DFT results

Task: estimate the PBEsol on HSE06 geometries result for Sc_Si in 4H-SiC (4H polytype, charge 0, spin 1/2, on the quasi-cubic site of Si, about Cs symmetry, nucleus: Si with 4 C at 1.86 to 1.89 Å, 4.5 Å from the atom with the most spin, mean of 2 alike).
Answer: net spin on the atom (in its Voronoi cell) 0.009 electrons

Task: estimate the DD-PBE0 on HSE06 geometries result for F on O's site next to La on Hf's site in monoclinic HfO2 (space group P21/c) (charge +1, spin 1/2, on the O site with 3 Hf at a mean 2.08 Å, about C1 symmetry, nucleus: La with 6 O at 2.28 to 2.43 Å and 1 F at 2.32 Å, part of the defect, 2.35 Å from the atom with the most spin).
Answer: net spin on the atom (in its Voronoi cell) 0.025 electrons

Q: What does PBEsol on HSE06 geometries give for a F_O-N_O pair in zircon-type HfSiO4 (charge +1, spin 1/2, about Cs symmetry, nucleus: F with 1 Si at 1.66 Å and 2 Hf at 2.31 to 2.61 Å, part of the defect, 2.58 Å from the atom with the most spin)?
A: The net spin on the atom (in its Voronoi cell) is -0.001 electrons.

Task: estimate the HSE06 result for an In_Si-Pt_Si pair in diamond cubic Si (charge 0, spin 1/2, about Cs symmetry, nucleus: Pt with 3 Si at 2.32 to 2.34 Å and 1 In at 2.63 Å, part of the defect, 2.34 Å from the atom with the most spin).
Answer: net spin on the atom (in its Voronoi cell) 0.190 electrons, net s spin on the atom (in its PAW sphere) -0.002 electrons, net p spin on the atom (in its PAW sphere) 0.026 electrons and net d spin on the atom (in its PAW sphere) 0.049 electrons

Task: estimate the DD-PBE0 on HSE06 geometries result for a F_O-W_Hf pair in ordered Hf0.5Zr0.5O2 (space group Pc) (polar orthorhombic phase, Hf and Zr in alternate (001) planes, charge +1, spin 1, on the O site with 2 Hf and 1 Zr at a mean 2.11 Å, about C1 symmetry, nucleus: Hf with 7 O at 2.03 to 2.24 Å, 3.42 Å from the atom with the most spin).
Answer: net spin on the atom (in its Voronoi cell) 0.004 electrons

Task: estimate the PBEsol on HSE06 geometries result for Bi on Ge's site next to S on Ge's site in diamond-cubic Ge (space group Fd-3m) (at the measured lattice, charge 0, spin 1/2, about Cs symmetry, nucleus: Ge with 3 Ge at 2.44 to 2.47 Å and 1 S at 2.67 Å, with the most spin) (remark: this charge is never the stable one; sensitive to the k-mesh).
Answer: net spin on the atom (in its Voronoi cell) 0.264 electrons

Task: estimate the r2SCAN on HSE06 geometries result for Co_La in A-type La2O3 (charge +2, spin 3, about Cs symmetry, nucleus: La with 7 O at 2.32 to 2.69 Å, 5.98 Å from the atom with the most spin) (remark: a lower, rearranged state exists).
Answer: net spin on the atom (in its Voronoi cell) 0.012 electrons

Q: What does HSE06 give for Ir_Zr in m-ZrO2 (charge +2, spin 3/2, about C1 symmetry, nucleus: Zr with 7 O at 2.03 to 2.42 Å, 3.4 Å from the atom with the most spin)?
A: The net spin on the atom (in its Voronoi cell) is 0.004 electrons, the net s spin on the atom (in its PAW sphere) is 0.002 electrons, the net p spin on the atom (in its PAW sphere) is 0.001 electrons and the net d spin on the atom (in its PAW sphere) is 0.001 electrons.

Q: What does DD-PBE0 on HSE06 geometries give for P on Si's site next to Sn on Si's site in alpha-quartz SiO2 (space group P3221) (charge 0, spin 1/2, about C1 symmetry, nucleus: Sn with 4 O at 1.96 to 2.17 Å, part of the defect and with the most spin)?
A: The net spin on the atom (in its Voronoi cell) is 0.495 electrons.

Task: estimate the HSE06 result for Cu_Y in cubic Y2O3 (space group Ia-3) (charge 0, spin 1, on the Y site with 6 O at a mean 2.28 Å, about S6 symmetry, nucleus: Cu with 6 O at 2.13 Å, part of the defect and with the most spin).
Answer: net spin on the atom (in its Voronoi cell) 0.980 electrons, net s spin on the atom (in its PAW sphere) -0.009 electrons, net p spin on the atom (in its PAW sphere) -0.012 electrons and net d spin on the atom (in its PAW sphere) 1.026 electrons